{"compound": "tin silicide (Sn7Si3)", "space_group": "No. 44", "system": "(001) plane strained biaxially by +2%", "method": "vdW-DF", "calculated band gap [eV]": 0.0}
{"compound": "lithium gold oxide (LiAuO)", "space_group": "No. 70", "method": "r²SCAN", "calculated band gap [eV]": 0.9}